With r2SCAN with HSE06 band edges, we obtain for a F atom occupying an O lattice site in double perovskite barium indium tantalate (at the chemical potential limit most favorable to the defect) (remark: further charges may be stable) a formation energy with Fermi level at valence band top (charge +1) of -2.51 eV and a formation energy with Fermi level at valence band top (charge 0) of 2.31 eV.